Simulation summary

compound, case, method, remark, result
amorphous HfO₂ surface with an OH density of 6.7 nm⁻², "reaction [C6H4FN]H* + Hf(NMe2)4 → [C6H4FN]Hf(NMe2)3* + HNMe2 (Hf(NMe2)4 = tetrakis(dimethylamido)hafnium) at a full inhibitor layer of FC6H4NH2 (bound by FC6H4NH2 + OH* → C6H5NF* + H2O; 3.3 per nm²), surface cell area 1.19 nm²", r²SCAN+rVV10, an unconfirmed saddle; one patch of a glass that a learned potential made; other bonds change too, Bader partial charge on the reacting H atom in the transition-state structure 0.48 e; Bader partial charge on the reacting Hf atom in the transition-state structure 2.39 e
"TiN (100), bare", "reaction [CH3S]* + Mo(CO)6 → [CH3S]Mo(CO)5* + CO at a full inhibitor layer of methanethiol (bound by MeSH → CH3S* + ½ H2; 6.2 per nm²), less one molecule per cell,, 1.78 nm² surface unit cell, gas-phase pressure of 10 Pa", transition-state theory on rev-vdW-DF2//r²SCAN+rVV10, not checked against measurements; with estimated vibrations, "lg(r_net / s⁻¹) per site, competing pathways excluded, T = 150 °C -17.5; lg(r_net / s⁻¹) per site, competing pathways excluded, T = 250 °C -14.5; lg(r_net / s⁻¹) per site, competing pathways excluded, T = 350 °C -12.5"
clean Ru(0001), "reaction [C4H10Si]* + Ru(tmm)(CO)3 → [C4H10Si]Ru(tmm)(CO)2* + CO (Ru(tmm)(CO)3 = tricarbonyl(trimethylenemethane)ruthenium) at a full inhibitor layer of butylsilane (bound by SiH3(nBu) → SiC4H10* + H2; 6.3 per nm²), less one molecule per cell,, 1.57 nm² surface unit cell, gas-phase pressure of 10 Pa", transition-state theory on r²SCAN+rVV10, "not checked against measurements; a structure isn't fully relaxed; from a constrained structure, not a true saddle; the reference layer relaxed to a lower form; with estimated vibrations", log10 of the pre-exponential factor for the reaction from the adsorbed state in s⁻¹ at 250 °C 12.5; decadic logarithm of the rate coefficient in s⁻¹ for reaction out of the adsorbed state at 250 °C -51.8
amorphous SiO₂ surface with an OH density of 4.1 nm⁻², "reaction O-H* + NiCp2 → O-Ni(C5H5)* + CpH (NiCp2 = bis(cyclopentadienyl)nickel), 1.45 nm² surface unit cell, gas-phase pressure of 10 Pa", transition-state theory on HSE06-D3(BJ)//r²SCAN+rVV10, r2SCAN+rVV10 missed its lab check on sticking probabilities; one patch of a glass that a learned potential made; the adsorbed and transition states count from slightly different forms of the surface; the reference surface relaxed to a lower form; the slab has a lower form, kB T² d ln k/dT for the reaction from the adsorbed state at 250 °C 0.94 eV; decadic logarithm of the rate coefficient in s⁻¹ for reaction out of the adsorbed state at 250 °C 3.3